Calculated properties

Crystal, Space group, Case, Functional, Remark, Result
Y4Ti2Nb2O15, Imm2, -, DFT-r2SCAN, -, refractive indices for light polarised (along a) 2.382; refractive indices for light polarised (along b) 2.321; refractive indices for light polarised (along c) 2.306
Cu2CdSiSeS3, Cm, calculated at 600 K, DFT-r2SCAN, -, lattice thermal conductivity (a) 2.0 W/(m K); lattice thermal conductivity (b) 2.0 W/(m K); lattice thermal conductivity (c) 1.7 W/(m K)
Sr3CoO5, I4/mcm, -, r2SCAN+U, has imaginary modes; without LO-TO splitting, highest zone-center phonon frequency 730 cm⁻¹
YbClF, P4/nmm, electrons, r2SCAN with spin–orbit coupling, "The undoped crystal's own electrons and holes change the coefficient by 10 μV/K or more up to 10¹⁹ per cm³ at 600 K and up to 10²⁰ at 900 K, and the second set's often at heavier doping and lower temperature too. Those values hang on the gap, and on giving electrons and holes the same relaxation time. r2SCAN usually makes a gap too narrow. HSE06 gives these bands a gap of 2.61 eV", "highest power factor over relaxation time (with a coefficient of at least 100 microvolt per K, 600 K) 12 ×10¹⁰ W/(m K² s); highest power factor over relaxation time (with a coefficient of at least 100 microvolt per K, 900 K) 26 ×10¹⁰ W/(m K² s)"
zircon-type lutetium orthoarsenate, -, -, DFT-r2SCAN, -, nearest neighbours (As–O) 1.69 Å; nearest neighbours (Lu–O) 2.25 Å
Sr3HfV2O9, C2, -, r2SCAN+U and HSE06, -, static dielectric constant 49.7
rock-salt yttrium monophosphide, Fm-3m, conduction electrons, r2SCAN with spin–orbit coupling, "The undoped crystal's own electrons and holes change the coefficient by 10 μV/K or more up to 10²⁰ per cm³ at 300 K, up to 10²⁰ at 600 K and up to 10²⁰ at 900 K, and the second set's often at heavier doping and lower temperature too. Those values hang on the overlap, and on giving electrons and holes the same relaxation time. r2SCAN can close a real gap. HSE06 gives these bands no gap", highest power factor over relaxation time (300 K) 3.2 ×10¹⁰ W/(m K² s); highest power factor over relaxation time (600 K) 12 ×10¹⁰ W/(m K² s); highest power factor over relaxation time (900 K) 23 ×10¹⁰ W/(m K² s)
Ca3Ga4O9, Cmm2, -, DFT-r2SCAN, -, powder d 0.41 pm/V; largest d with pump and harmonic polarised alike 0.59 pm/V; Miller ratio 0.035 pm/V
InGa7N8, Cm, calculated at 300 K, DFT-r2SCAN, -, median free path (heat carriers) 490 nm; median speed (heat carriers) 3.7 km/s; median lifetime (heat carriers) 110 ps
HgCdSe2, P3m1, -, r2SCAN+rVV10, -, energy above hull 18 meV/atom; cohesive energy 2.34 eV/atom; density 6.81 g/cm³; formation energy with spin-orbit coupling -0.477 eV/atom
AgNiF3, Pnma, -, r2SCAN+U, -, mean phonon frequency (Ag) 84 cm-1; mean phonon frequency (Ni) 233 cm-1; mean phonon frequency (F) 269 cm-1
BaB2S4, R-3c, -, r2SCAN and r2SCAN+rVV10, -, highest polar longitudinal frequency 951 cm-1